We ran r2SCAN on the Ta2Mo3(010) surface (space group No. 69) (6.9 Å thick film) and found that its electronic density of states near the Fermi level (within about 0.2 eV) is 0.960 states/eV per atom.
When CrFeTe2 (space group No. 164) is calculated with RPBE, the electronic density of states near the Fermi level (within about 0.2 eV) is 0.447 states/eV per atom, the average vF is 3.995 10⁵ m/s, the spin polarisation near the Fermi level is 77.31 % and the maximum local spin moment is 2.887 μB.
When the MnCoAl2(110) surface (space group No. 123) (4.0 Å thick film) is calculated with PBEsol, the electronic density of states near the Fermi level (within about 0.2 eV) is 0.932 states/eV per atom, the spin polarisation near the Fermi level is -15.11 % and the maximum local spin moment is 2.796 μB.
We ran PBEsol on the AgAl4(100) surface (space group No. 12) (12.3 Å thick film) and found that its electronic density of states near the Fermi level (within about 0.2 eV) is 0.426 states/eV per atom.